{"compound": "a-InGaZnO₄ model prepared by cooling at 3 K/ps", "system": "H atom (of a hydroxyl; nearest O at 1.001 and 1.71 Å; its O has Zn at 2.00 Å (which has 5 O), Zn at 2.05 Å (4 O), In at 2.21 Å (5 O)) at interstitial H (charge +1; as a hydroxyl; nearest metals Zn at 2.4 Å, Zn at 2.4 Å, In at 2.5 Å, Ga at 2.6 Å and Ga at 2.9 Å)", "method": "DFT (r2SCAN)", "remark": "such values missed their lab check, which had only other elements; a learned potential made the glass; includes a lasting rearrangement of the glass", "²H quadrupole coupling constant C_Q [MHz]": 0.189, "quadrupolar asymmetry parameter η_Q": 0.08}
{"compound": "non-crystalline SiO₂ with 4.1 surface OH groups per square nanometer", "system": "reaction O-H* + HfCp(NMe2)3 → O-Hf(C5H5)(NMe2)2* + HNMe2 (HfCp(NMe2)3 = (cyclopentadienyl)tris(dimethylamido)hafnium) at a full inhibitor layer of trimethoxy(propyl)silane (bound by Si(nPr)(OMe)3 + H* → SiC5H13O2* + CH4O; 2.8 per nm²), 1.45 nm² cell, gas at 10 Pa", "method": "transition-state theory on rev-vdW-DF2//r2SCAN+rVV10", "remark": "not checked against measurements; a higher saddle may lie on the way; a spectator ligand has slipped on or left its metal; no saddle was found; one patch of a glass that a learned potential made; the products lie above the transition state; the slab has a lower form; with estimated vibrations", "log10 of net reaction events per site per second at 150 °C, disregarding competing reactions": -38.9, "log10 of net reaction events per site per second at 250 °C, disregarding competing reactions": -32.2, "log10 of net reaction events per site per second at 350 °C, disregarding competing reactions": -27.7}